Calculated properties

[scalar-relativistic r2SCAN] single gas-phase pair of neutral N and Lu atoms, lowest electronic state found, spin-unrestricted: twice the total spin projection (2S_z) at 0.5 Å = 2, twice the total spin projection (2S_z) at 0.6 Å = 2, twice the total spin projection (2S_z) at 0.7 Å = 2, twice the total spin projection (2S_z) at 0.8 Å = 0.00, twice the total spin projection (2S_z) at 0.9 Å = 0.00, twice the total spin projection (2S_z) at 1.3 Å = 2
[rev-vdW-DF2//r2SCAN+rVV10] bare RuAl(110) following nitrogen adsorption, 4.0 × 10¹⁴ cm⁻² N added, reaction N(g) → N(surface), 1.00 nm² cell (remark: r2SCAN+rVV10 missed its lab check; r2SCAN+rVV10's magnetism here may be an artefact): mean reaction energy between zero coverage and this coverage = -5.94 eV
[B3LYP-D4/C-PCM] fourth transition state in the aqueous oxidation of the Ge-Si bond of Ge(OH)2F-SiH3 (a cluster model of SiGe) by HO2⁻, 3 further explicit waters, etchant at 1 mol/L, multistep oxidation; at this point: Si-O forms and 2 H transfers: Ge(central)–Si(leaving) bond length = 4.123 Å, magnitude of the imaginary frequency ν‡ = 772 cm⁻¹
[r2SCAN] Si₂Ti (Fddd, orthorhombic), free-standing (001) slab, 0.64 nm thick,, with a the shortest axis and c the longest, 3 atomic layers, with 5.1 O atoms/nm² adsorbed in an ordered layer on the top face: N(E_F) per atom of the conductor = 0.426 states/(eV atom)
[HSE06 on r2SCAN+rVV10 geometries] In dopant on the Hf site at the 180° (010) domain wall in orthorhombic Pca2_1 Hf₀.₅Zr₀.₅O₂, with the tetragonal pattern reversed and the polar layers in register, which is locally Pbca, cations ordered in planes that alternate along c, charge -1, defect at (0, 0, 0) of the non-polar parent's cell, one defect per 53 Å² of wall, wall moving with oxygen crossing the cation plane (remark: not checked against measurements): activation energy for motion of an equal area of pristine domain wall = 0.849 eV
[r2SCAN] C (Fd-3m), N on C's site, charge +1: nitrogen–carbon distance for the 4 closest carbon neighbors = 1.56 Å, N–C bond-stretching stiffness for each of the 4 C atoms closest to N = 5.5 eV/Å²
[PBE0-D3(BJ) on r2SCAN+rVV10 geometries] fluorosilicate glass (SiOF) with 7% F (modelled as Si36F8O68), reaction Si-F + H2O → Si-OH + HF of one molecule with one Si-F bond, at one 1.59 Å bond picked for a low transition state, with the attacked Si bonded to 1 F and 3 O, and the leaving F to 1 Si (remark: the same calculation in r2SCAN+rVV10 missed its lab check on reaction energies; the glass is a bond-switching model): final-state energy relative to the free reactant molecule and pristine glass (by-product in the gas phase, negative if exoergic) = 0.24 eV
[optB88-vdW//rev-vdW-DF2] PH₃ on Al-terminated θ-CuAl₂(001) (remark: the same calculation in rev-vdW-DF2 missed its lab check): energy of adsorption (negative = exothermic) = -0.53 eV
[r2SCAN+rVV10] Si₃₆O₇₅H₆ model of amorphous SiO₂ with a 1:6 OH-to-Si ratio, reaction Si-OH + NH3 → Si-NH2 + H2O of one molecule with one Si-OH bond, at one 1.62 Å bond picked for a low product, with the attacked Si bonded to 4 O, and the leaving O to 1 H and 1 Si at an angle of 114° to the bond, with the molecule beside it, before it reacts (remark: the glass is a bond-switching model; other bonds change too): QTAIM charge of the attacked Si center = 3.24 e, Bader charge q(O) of the leaving atom = -1.49 e, Bader charge on the N atom of the molecule = -1.31 e, QTAIM charge of the transferred H atom = 0.47 e
[LDA] polar orthorhombic (Pca21) ZrO₂ with Ca on 3.12% of the cation sites and compensating vacancies on 1.56% of the O sites, stress-free, one quasi-random Zr31CaO63 cell, single domain, axis 1 the long one and 3 along the polarization as counted from fluorite (remark: not checked against measurements): piezoelectric strain constant d33 = -3.3 pm/V, piezoelectric strain constant d31 = 0.4 pm/V, piezoelectric strain constant d32 = -3.5 pm/V, piezoelectric strain constant d15 = -1.4 pm/V, piezoelectric strain constant d24 = 9.2 pm/V, effective thin-film piezoelectric constant d33,f, clamped in plane, along c = -4.35 pm/V
[PBEsol] interfacial W in the Rh(111)/N-TiN(111) coincidence interface (N-terminated TiN), one solute atom per 1.00 nm², matched at 16:13 surface cells, rotated by 13.9°, TiN strained by -0.4% and -0.4% (remark: not checked against measurements; an idealized interface, with no sites tried inside the TiN): solute segregation energy to the lowest-energy site from a substitutional site in bulk Rh (negative if bound) = -0.32 eV
[PBE0-D3(BJ)] gas-phase reaction SiMe3(Me-amd) → SiMe3 + Me-amd, Me-amd: N,N'-dimethylacetamidinato: smallest Si-N interatomic distance to the leaving ligand in the reactant = 1.779 Å, longest Si-N contact to the leaving ligand before dissociation, in the reactant = 2.770 Å, total Wiberg-Mayer bond order to the dissociating ligand = 0.81, relaxed force constant of the breaking bond = 331 N/m, QTAIM charge of the leaving ligand in the reactant = -0.80 e, D_e to unrelaxed fragments = 422 kJ mol⁻¹
[BEEF-vdW on rev-vdW-DF2 geometries] pristine Cu(100), ordered monolayer of the thiol C11H24OS (R-SH → RS* + ½ H2, R = 11-hydroxyundecyl), 5.26 molecules per nm², 2 per cell (remark: not checked against measurements): bare-surface work function Φ_0 = 4.74 eV
[HSE06 on r2SCAN+rVV10 geometries] substrate-free ZrO₂ film 6 cation layers thick, cut parallel to the (1̄01) plane of the monoclinic P21/c crystal, bare (remark: not checked against measurements; the k-mesh can miss a band edge): VBM depth below the mean vacuum level of the two faces = 7.45 eV, depth of the conduction band minimum below the vacuum level, averaged over both faces = 1.94 eV, calculated bandgap (counting any surface states) = 5.50 eV
[LDA] wurtzite Al0.75Sc0.25N with Zr on 6.25% of the cation sites and compensating vacancies on 2.08% of the cation sites, (0001) film at -3% biaxial strain, one quasi-random Al32Sc12Zr3N48 cell, single domain (remark: not checked against measurements): elastic stiffness C11 = 318 GPa, elastic stiffness C12 = 181 GPa, elastic stiffness C13 = 139 GPa, elastic stiffness C33 = 249 GPa, elastic stiffness C44 = 80 GPa
[RPBE//rev-vdW-DF2] Ni/Si-terminated NiSi(111) bearing a Cp adlayer, 1.54 nm² cell (remark: not checked against measurements): E_f per adsorbate at 0.6 nm⁻² (average, referenced to CH₄(g) and H₂(g)) = 5.89 eV, E_f per adsorbate at 1.3 nm⁻² (average, referenced to CH₄(g) and H₂(g)) = 5.98 eV, E_f per adsorbate at 1.9 nm⁻² (average, referenced to CH₄(g) and H₂(g)) = 6.02 eV, E_f per adsorbate at 2.6 nm⁻² (average, referenced to CH₄(g) and H₂(g)) = 6.06 eV
[ωB97M-V//ωB97X-D3(BJ)] gaseous SiCl(OMe)2, name: chlorodimethoxosilicon: weight of Si-centered 3p orbitals in the vertical-ionization hole orbital = 30 %, weight of Si-centered 3s orbitals in the vertical-ionization hole orbital = 27 %, weight of O-centered 2p orbitals in the vertical-ionization hole orbital = 21 %, weight of Cl-centered 3p orbitals in the vertical-ionization hole orbital = 13 %, ionized-orbital character not attributable to occupied free-atom shells (vertical ionization) = 6 %, root-mean-square orbital radius r_rms of the electron removed by vertical ionization = 1.7 Å
[RPBE//r2SCAN+rVV10] Si₀.₇₅Ge₀.₂₅ (001) 2x1, clean, fully strained to Si, in-plane strain −1.0%, reaction BH3(g) → BH2* + H* (dissociative adsorption) at the two atoms of one dimer (bare Si and bare Si), 2.36 nm² cell (remark: r2SCAN+rVV10 missed its lab check on barriers; one random arrangement of the alloy): E_a from the adsorbed state = 0.09 eV, apparent activation energy (TS relative to the separated reactants) = -1.51 eV, backward reaction barrier = 0.04 eV
[PBEsol ΔSCF on r2SCAN+rVV10 geometries] clean NiAl(110) surface, C atom (bonded to 3 H and Al, and to Al of the surface) of intact adsorbed AlMe3, coverage 1.08 per nm² (remark: not checked against measurements): C 1s XPS chemical shift vs. gas-phase Al(CH3)3 (its C bonded to 3 H and Al), corrected by adding the work function of the surface without the adsorbate = -1.25 eV
[r2SCAN+rVV10] a 4-layer stack of WSi2N4 in AbBcBbA BcCaCcB AbBcBbA BcCaCcB stacking, sites lettered from the bottom, anions in capitals (remark: not checked against measurements): proportion of the conduction-band-edge state localised in layer 1 from the bottom = 0.00 %, proportion of the conduction-band-edge state localised in layer 2 from the bottom = 100 %, proportion of the conduction-band-edge state localised in layer 3 from the bottom = 0.00 %, proportion of the conduction-band-edge state localised in layer 4 from the bottom = 0.00 %
[r2SCAN+rVV10] a 2-atom Fe cluster on monolayer MoS2 (remark: this method missed its lab check; reactions weren't searched for, so a lower one may exist): ΔE (surface-bond-breaking vs lowest-energy intact configuration) = -1.33 eV
[ωB97X-D3(BJ)] gaseous ZrCpF2⁺, singlet, cation of: (cyclopentadienyl)difluorozirconium: ZPE = 2.429 eV
[RPBE//r2SCAN+rVV10] hydroxyl-terminated alpha-Al₂O₃ (0001) (15.3 bridging OH per nm²) at a HF coverage of 4.4 per nm², reaction HF(g) → HF(surface, split or whole), 1.37 nm² cell (remark: not checked against measurements; a rebuilt layer, which a real surface needn't reach): mean reaction energy between zero coverage and this coverage = -1.07 eV, mean reaction energy between 2.9 nm⁻² and this coverage = -1.05 eV
[rev-vdW-DF2//r2SCAN+rVV10] bare W(110), inhibitor layer of 1,3-diisopropylimidazol-2-ylidene (bound by IiPr → C9H15N2* + ½ H2), 1.48 nm² cell (remark: r2SCAN+rVV10 missed its lab check on layers' densities and losses): differential reaction energy per molecule between coverages of 0 and 0.7 nm⁻² = -3.42 eV, differential reaction energy per molecule between coverages of 0.7 and 1.3 nm⁻² = -3.25 eV, differential reaction energy per molecule between coverages of 1.3 and 2 nm⁻² = -1.37 eV